hexagonal cobalt molybdenum phosphide (CoMoP2) [P63/mmc], neutral point defect Mo_P, 32-atom supercell, referenced to the pure elements by SevenNet-l3i5 (machine-learned potential) → ΔE_f 1.37 eV
ZrPdAs [P63/mmc], neutral Zr vacancy (site 1 of 2), 36-atom cell, from the pure elements by HSE06 (remark: doubtful: it includes the strain energy of another functional's geometry) → ΔE_f 2.73 eV
monoclinic indium gallium aluminum nitride (In3GaAl4N8) [Cm], neutral point defect V_N (site 2 of 8), 32-atom supercell, referenced to the pure elements by PBEsol → ΔE_f 3.70 eV
trigonal TiMo3S2Te6 [P3m1], neutral point defect Mo_Te (site 4 of 6), 36-atom supercell, referenced to the pure elements by r²SCAN+rVV10 → ΔE_f 4.24 eV
tetragonal Ti2MnFeRh2Al2 [P-4m2], neutral point defect Fe_Mn, 32-atom supercell, referenced to the pure elements by PBEsol → ΔE_f -0.58 eV
trigonal magnesium mercury zinc sulfide (MgHgZnS3) [P3m1], neutral point defect Zn_i, 48-atom supercell, referenced to the pure elements by LDA (remark: doubtful: it includes the strain energy of another functional's geometry) → ΔE_f 1.07 eV
monoclinic Sn6Ge7Si3 [Pm], neutral point defect Si_i, 32-atom supercell, referenced to the pure elements by MS1 (remark: doubtful: it includes the strain energy of another functional's geometry) → ΔE_f 2.11 eV
BePbZn6S8 [Cm], neutral S vacancy (site 3 of 8), 32-atom cell, from the pure elements by r²SCAN → ΔE_f 1.99 eV
rhombohedral Si2GeSn [R3m], neutral point defect V_Si (next to 4 Ge), 32-atom supercell, referenced to the pure elements by LDA → ΔE_f 2.30 eV
triclinic tantalum tungsten molybdenum nitride (Ta2W5MoN8) [P1], neutral point defect V_W (site 2 of 5), 32-atom supercell, referenced to the pure elements by MACE-MPA-0 (machine-learned potential) → ΔE_f 0.08 eV
D022 MoNi3, neutral point defect V_Ni (site 1 of 2), 36-atom simulation cell, Mo-rich chemical potentials by PET-MAD-S 1.6 (machine-learned potential) → ΔE_f 1.61 eV
tetragonal Ca2ScAg3 intermetallic [P4/mmm], neutral point defect V_Ag (13-fold site), 24-atom supercell, referenced to the pure elements by PBEsol → ΔE_f 1.32 eV
rhombohedral Sc8C3O [R-3m], neutral point defect C_i, 48-atom supercell, referenced to the pure elements by MACE-MPA-0 (machine-learned potential) → ΔE_f -1.37 eV
orthorhombic In2PAs [Pca21], neutral point defect V_In (next to 3 As and 1 P), 32-atom supercell, referenced to the pure elements by r²SCAN+SOC (remark: doubtful: it includes the strain energy of another functional's geometry) → ΔE_f 3.00 eV
monoclinic ZrCuAl2 intermetallic [C2/m], neutral point defect Cu_Al, 36-atom supercell, referenced to the pure elements by r²SCAN+rVV10 (remark: doubtful: it includes the strain energy of another functional's geometry) → ΔE_f 0.55 eV
cubic barium copper silicide (BaCuSi) [P213], neutral point defect Cu_Si, 24-atom supercell, referenced to the pure elements by r²SCAN → ΔE_f 0.87 eV
tetragonal strontium calcium manganese oxide (SrCaMnO4) [I4mm], neutral point defect Mn_Sr, 28-atom supercell, referenced to the pure elements by optB88-vdW (remark: doubtful: it includes the strain energy of another functional's geometry) → ΔE_f 4.68 eV
hexagonal SrCaPd4In2 intermetallic [P-6m2], neutral point defect In_Ca, 32-atom supercell, referenced to the pure elements by r²SCAN+SOC (remark: doubtful: it includes the strain energy of another functional's geometry) → ΔE_f 1.07 eV
cubic MnFe2Al intermetallic [F-43m], neutral point defect V_Fe (next to 4 Al and 4 Fe), 32-atom supercell, referenced to the pure elements by PBEsol (remark: doubtful) → ΔE_f 1.56 eV
orthorhombic SnSi4C [Imm2], neutral point defect V_Sn, 30-atom supercell, referenced to the pure elements by PBEsol → ΔE_f 0.38 eV
Hf4Cr2CN5 [P-3m1], neutral Hf vacancy (next to 3 C and 3 N), 48-atom cell, from the pure elements by OFR2 (remark: doubtful: it includes the strain energy of another functional's geometry) → ΔE_f 4.50 eV
monoclinic lanthanum zinc hafnium arsenide (LaZnHfAs3) [P21/m], neutral point defect V_As (next to 2 Hf, 3 La and 1 Zn), 24-atom supercell, referenced to the pure elements by PBEsol → ΔE_f 2.31 eV
tetragonal BaMg3La2 intermetallic [P4/mmm], neutral point defect O_i, 24-atom supercell, referenced to the pure elements by LDA (remark: doubtful: it includes the strain energy of another functional's geometry) → ΔE_f -5.61 eV
Ga8P3As5 [R3m], neutral As vacancy (site 3 of 5), 48-atom cell, from the pure elements by r²SCAN+D3(BJ) → ΔE_f 3.71 eV